Computed values

Calculations on SiI2 adsorbed on Co/Si-terminated CoSi2(110) with detailed balance with unit sticking on RPBE//rev-vdW-DF2 (remark: the same calculation in rev-vdW-DF2 missed its lab check on binding energies; an adsorbate has partly split) yield a log10 of the desorption rate constant in s⁻¹ (200 °C) of 0.3, a log10 of the desorption rate constant in s⁻¹ (300 °C) of 3.2 and a log10 of the desorption rate constant in s⁻¹ (400 °C) of 5.2.

With detailed balance with unit sticking on rev-vdW-DF2, we obtain for Al(N(CH3)2)2(acetylacetonate) adsorbed on Al3Sc(111) with mixed Al–Sc termination (acac: acetylacetonate) (remark: this method missed its lab check on binding energies) a log10 of the desorption rate constant in s⁻¹ (200 °C) of -0.8, a log10 of the desorption rate constant in s⁻¹ (300 °C) of 2.9 and a log10 of the desorption rate constant in s⁻¹ (400 °C) of 5.5.

With detailed balance with unit sticking on r²SCAN+rVV10//rev-vdW-DF2, we obtain for CH3C(CH2)CH3 on Ru(10-11) (remark: the same calculation in rev-vdW-DF2 missed its lab check on binding energies) a log10 of the desorption rate constant in s⁻¹ (200 °C) of -2.7, a log10 of the desorption rate constant in s⁻¹ (300 °C) of 0.8 and a log10 of the desorption rate constant in s⁻¹ (400 °C) of 3.2.

Calculations on cyclo[CH(SiH3)CHCHCHCH] adsorbed on Si-terminated C49-TiSi2(021) (axes a < c < b) with detailed balance with unit sticking on optB88-vdW//rev-vdW-DF2 (remark: the same calculation in rev-vdW-DF2 missed its lab check on binding energies) yield a log10 of the desorption rate constant in s⁻¹ (200 °C) of 4.6, a log10 of the desorption rate constant in s⁻¹ (300 °C) of 7.5 and a log10 of the desorption rate constant in s⁻¹ (400 °C) of 9.4.

With detailed balance with unit sticking on optB88-vdW//rev-vdW-DF2, we obtain for CO2 on Si-terminated tetragonal MoSi2(112) (remark: the same calculation in rev-vdW-DF2 missed its lab check on binding energies) a log10 of the desorption rate constant in s⁻¹ (200 °C) of 8.0, a log10 of the desorption rate constant in s⁻¹ (300 °C) of 9.5 and a log10 of the desorption rate constant in s⁻¹ (400 °C) of 10.6.

Calculations on AlBr3 on W(110) with detailed balance with unit sticking on RPBE//rev-vdW-DF2 (remark: the same calculation in rev-vdW-DF2 missed its lab check on binding energies; a pose with a barely broken bond is lower; some starts fell apart, so it may be short-lived) yield a log10 of the desorption rate constant in s⁻¹ (200 °C) of 1.3, a log10 of the desorption rate constant in s⁻¹ (300 °C) of 3.9 and a log10 of the desorption rate constant in s⁻¹ (400 °C) of 5.7.

Calculations on AlClI2 adsorbed on Al/Co-terminated CoAl(110) with detailed balance with unit sticking on r²SCAN+rVV10//rev-vdW-DF2 (remark: the same calculation in rev-vdW-DF2 missed its lab check on binding energies; an adsorbate has partly split; some starts fell apart, so it may be short-lived; the slab's lower magnetic state isn't used) yield a log10 of the desorption rate constant in s⁻¹ (200 °C) of -22.9, a log10 of the desorption rate constant in s⁻¹ (300 °C) of -15.9 and a log10 of the desorption rate constant in s⁻¹ (400 °C) of -11.0.

With detailed balance with unit sticking on r²SCAN+rVV10//rev-vdW-DF2, we obtain for BHCl2 on Mo(111) (remark: the same calculation in rev-vdW-DF2 missed its lab check on binding energies) a log10 of the desorption rate constant in s⁻¹ (200 °C) of -12.4, a log10 of the desorption rate constant in s⁻¹ (300 °C) of -7.4 and a log10 of the desorption rate constant in s⁻¹ (400 °C) of -3.9.